Within r²SCAN+rVV10, the reaction Hf(OiPr)4 → C12H27HfO4* + H* (by C-H scission; Hf(OiPr)4 = tetraisopropoxohafnium) at a full inhibitor layer of butanethiol (bound by BuSH → C4H9S* + ½ H2; 5.7 per nm²), less one molecule per cell, on Ru (0001), bare (1.57 nm² cell) (remark: an unconfirmed saddle) is found to have a partial charge of the reacting C atom at the transition state from Bader analysis of -0.16 e and a partial charge of the reacting H atom at the transition state from Bader analysis of -0.06 e.
The reaction Ru(tmm)(CO)3 → C7H5O3Ru* + H* (by C-H scission; Ru(tmm)(CO)3 = tricarbonyl(trimethylenemethane)ruthenium) at a full inhibitor layer of ethanol (bound by EtOH → C2H5O* + ½ H2; 5.9 per nm²) on Mo (110), bare (1.54 nm² cell) was studied in r²SCAN+rVV10 (remark: an unconfirmed saddle; the inhibitors move aside, over an unknown barrier), where its partial charge of the reacting C atom at the transition state from Bader analysis equals -0.56 e and its partial charge of the reacting H atom at the transition state from Bader analysis equals -0.15 e.
The reaction SiH3CH3(g) → SiH2CH3* + H* (dissociative adsorption; SiH2CH3 goes to the C atom and H to the Si atom) at an atom of a step's edge and a top atom bonded to it (bare Si and bare C) on 4H-polytype SiC, (000-1) surface with bilayer steps, remaining dangling bonds terminated by H (2.62 nm² cell) was studied in r²SCAN+rVV10, where its QTAIM (Bader) charge of the reacting C atom at the transition state equals -2.78 e and its QTAIM (Bader) charge of the reacting H atom at the transition state equals -0.78 e.
Within r²SCAN+rVV10, the reaction thiophene → C4H4S* (with its ring open) on W (110), bare (1.13 nm² cell) (remark: the saddle may be that of another motion) is found to have a partial charge of the reacting C atom at the transition state from Bader analysis of -0.38 e and a partial charge of the reacting S atom at the transition state from Bader analysis of -0.11 e.